1. P6_3/mmc carbon(0001) grown on Fm-3m rubidium hydride (100): r²SCAN+rVV10 shortest distance across 3.53 Å, interface dipole 0.90 eV
2. AlAs0.25P0.4375Sb0.3125/germanium interface, (110) orientation, at the in-plane lattice constant of Ge: HSE06 with spin–orbit coupling hole barrier from the first layer into the second -0.779 eV, calculated first layer's gap 1.331 eV, calculated second layer's gap 0.716 eV
3. P-6m2 tantalum nitride (11-20)/Cm ScAl3N4(010) [wurtzite (11-20)] Schottky contact: r²SCAN+rVV10 with HSE06 band edges (remark: this method failed a lab check: a barrier's change between two metals on one substrate) electron barrier 2.35 eV, hole barrier 2.69 eV
4. MoAl5/InAlP2(001): r²SCAN with HSE06 band edges (remark: this method failed its lab check) electron barrier 1.18 eV, hole barrier 1.05 eV
5. Fm-3m BaF2(110) on Fm-3m TiN(100): r²SCAN+rVV10 (remark: this method missed its lab check) electronic permittivity of the film along the normal 2.30
6. P6_3mc cadmium sulfide (0001)A/P-3m1 Ge2As2Te5(0001) interface: r²SCAN+rVV10 with HSE06 band edges valence offset (film less substrate) -0.77 eV, conduction offset (film less substrate) 0.97 eV
7. P6_3/m Nb3Te4(10-10) grown on P-4m2 InGaP2(001) [zincblende (100)]: r²SCAN+rVV10 (remark: this method failed a lab check: work of separation) work of separation 1.04 J/m²
8. amorphous SiO1.45N0.36/SiGe heterojunction: dielectric-dependent PBE0 (remark: a learned potential made the glass; this method failed its lab check) calculated insulator gap 7.398 eV
9. Sn in place of Si at the interface of C49-TiSi2(131) on Si(111), 1.3×10¹⁴ per cm²: r²SCAN (remark: a nearly equal site gives another shift; an idealized interface; this method failed its lab check) electron barrier 0.52 eV, hole barrier 0.26 eV
10. Aea2 Si2CN4(100) grown on Fm-3m silver(111): r²SCAN+rVV10 (remark: an idealized interface; this method failed its lab check) inverse interface capacitance with relaxed ions -2.0 m²/F, added equivalent oxide thickness with relaxed ions -0.7 Å
11. ZrPd3/gallium nitride (000-1): r²SCAN interface energy 1.51 J/m²
12. P42/mnm MnO2(100) on Fd-3m Ge(100): r²SCAN+rVV10 with HSE06 band edges valence offset (film less substrate) -1.79 eV, conduction offset (film less substrate) -0.69 eV